Computed values

AgMgCl3(10-11) (R-3), d_slab = 10.7 Å
functional: DFT (r2SCAN)
surface energy: 0.32 J m⁻²

Sn4Pt(100) (P4/nbm), d_slab = 9.7 Å
functional: DFT-LDA
remark: doubtful: it includes the strain energy of another functional's geometry
surface energy: 0.87 J m⁻²

NiV5(010) (Cmmm), d_slab = 18.1 Å
functional: hybrid DFT (HSE06)
remark: doubtful: it includes the strain energy of another functional's geometry
surface energy: 3.21 J m⁻²

RhCo (I41/amd), (100) surface, 5.4 Å film
functional: hybrid DFT (HSE06)
remark: doubtful: it includes the strain energy of another functional's geometry
surface energy: 1.89 J m⁻²

PdCeSb(11-20) (P63/mmc), d_slab = 6.8 Å
functional: DFT (PBEsol)
surface energy: 1.25 J m⁻²

InMgSr3(010) (Cmcm), d_slab = 11.0 Å
functional: DFT (r2SCAN)
surface energy: 0.34 J m⁻²

AlZnCuNi(110) (F-43m), d_slab = 4.1 Å
functional: DFT-LDA
remark: doubtful: it includes the strain energy of another functional's geometry
surface energy: 1.98 J m⁻²

polonium(311) (Pm-3m), d_slab = 5.0 Å
functional: hybrid DFT (HSE06)
remark: doubtful: it includes the strain energy of another functional's geometry
surface energy: 0.29 J m⁻²

Ta3Zr2Ge4(010) (P21/c), d_slab = 6.9 Å
functional: DFT (r2SCAN)
surface energy: 2.26 J m⁻²

wurtzite indium bismuthide(11-20), d_slab = 7.1 Å
functional: DFT (PBEsol)
surface energy: 0.30 J m⁻²

In3PAs2(100) (I-4m2), d_slab = 4.3 Å
functional: PET-MAD-S 1.6+D3(BJ) (machine-learned potential)
surface energy: 0.63 J m⁻²

CrMo(311) (Fd-3m), d_slab = 7.2 Å
functional: DFT (r2SCAN)
surface energy: 3.47 J m⁻²

ZnHg2S3(010) (Cmc21), d_slab = 7.0 Å
functional: r2SCAN+D3(BJ)+SOC
remark: doubtful: it includes the strain energy of another functional's geometry
surface energy: 0.40 J m⁻²

ordered GeS0.4Se0.4Te0.2(11-20) (R3m), d_slab = 7.8 Å
functional: PET-OMat-S (machine-learned potential)
surface energy: 0.17 J m⁻²

SrSnS2 (P21/m), (010) surface, 10.4 Å film
functional: vdW-DF-cx
remark: doubtful: it includes the strain energy of another functional's geometry
surface energy: 0.78 J m⁻²

Al3Co2Mn(110) (P4/mmm), d_slab = 4.0 Å
functional: HSE12s
remark: doubtful: it includes the strain energy of another functional's geometry
surface energy: 1.06 J m⁻²

niobium diarsenide(100) (C2/m), d_slab = 8.1 Å
functional: DFT (PBEsol)
surface energy: 1.62 J m⁻²

GdRbO2(11-20) (R-3m), d_slab = 3.5 Å
functional: DFT-LDA
remark: doubtful: it includes the strain energy of another functional's geometry
surface energy: 0.85 J m⁻²

AuCsSe3(100) (C2/c), d_slab = 9.1 Å
functional: PET-OMat-S+D3(BJ) (machine-learned potential)
surface energy: 0.32 J m⁻²

Hf2TaNbGe2 (Immm), (001) surface, 14.7 Å film
functional: N12
remark: doubtful: it includes the strain energy of another functional's geometry
surface energy: 2.08 J m⁻²

In5YLa4(110) (P4/mmm), d_slab = 10.8 Å
functional: hybrid DFT (HSE06)
remark: doubtful: it includes the strain energy of another functional's geometry
surface energy: 0.84 J m⁻²

Mo3Ta(100) (C2/m), d_slab = 6.3 Å
functional: PET-MAD-S 1.6 (machine-learned potential)
surface energy: 3.42 J m⁻²

Ga2Au2Sb(0001) (P63/mmc), d_slab = 12.8 Å
functional: hybrid DFT (HSE06)
remark: doubtful: it includes the strain energy of another functional's geometry
surface energy: 0.62 J m⁻²

CuCaBaO3(100) (C2/m), d_slab = 6.2 Å
functional: r2SCAN+D3(BJ)-ATM
surface energy: 0.74 J m⁻²

NiPdCo(100) (C2/m), d_slab = 5.3 Å
functional: EAM (force field)
surface energy: 1.66 J m⁻²

Fe2CaSi2(101) (I4/mmm), d_slab = 3.6 Å
functional: DFT (PBEsol)
surface energy: 2.05 J m⁻²

Rh2BaB2(101) (I4/mmm), d_slab = 3.7 Å
functional: rev-vdW-DF2
remark: doubtful: it includes the strain energy of another functional's geometry
surface energy: 1.56 J m⁻²

InKH(11-20) (R-3m), d_slab = 7.6 Å
functional: DFT (PBEsol)
surface energy: 0.42 J m⁻²

TbLiSe2(10-10) (R-3m), d_slab = 3.5 Å
functional: DFT (PBEsol)
surface energy: 0.74 J m⁻²

calcium metavanadate(010) (C2/c), d_slab = 9.8 Å
functional: DFT (PBEsol)
surface energy: 0.48 J m⁻²

GaMgNO(100) (Pca21), d_slab = 8.4 Å
functional: MACE-MPA-0+D3(BJ) (machine-learned potential)
surface energy: 1.73 J m⁻²

Ru2Rh2Co3 (R3m), (11-20) surface, 3.9 Å film
functional: DFT (r2SCAN)
remark: doubtful
surface energy: 2.54 J m⁻²